wurtzite gallium(III) nitride (P6_3mc, hexagonal), lithium-oxygen pair (Li(Ga)–O(N)), charge 0, spin 1/2, about Cs symmetry, nucleus: Ga with 4 N at 1.94 to 1.95 Å, 4.38 Å from the atom with the most spin, mean of 2 alike; DD-PBE0 on HSE06 geometries; ⁶⁹Ga quadrupolar coupling constant CQ: 1.63 MHz; Voronoi spin population of the atom: 0.001 electrons
beta-Ga2O3 (C2/m), Mn on Ga's site, charge -1, spin 5/2, on the Ga site with 6 O at a mean 2.00 Å, about Cs symmetry, nucleus: Ga with 4 O at 1.84 Å, 3.49 Å from the atom with the most spin, mean of 2 alike; PBEsol on HSE06 geometries; ⁶⁹Ga quadrupolar coupling constant CQ: -15.2 MHz; Voronoi spin population of the atom: 0.004 electrons